Calculated properties

With HSE06, we obtain for Na at the Ga position (NaGa) in gallium nitride (charge 0, spin 1, about Cs symmetry, nucleus: Ga with 4 N at 1.93 to 1.94 Å, 1.94 Å from the atom with the most spin, mean of 2 alike, the higher in isotropic coupling's size of 2 such) (remark: the isotropic part lacks core polarization) a principal value of A(⁶⁹Ga) closest to zero of -51.0 MHz, an intermediate-magnitude principal value of the ⁶⁹Ga hyperfine tensor of -52.2 MHz and a largest-magnitude principal value of the ⁶⁹Ga hyperfine tensor of -52.7 MHz.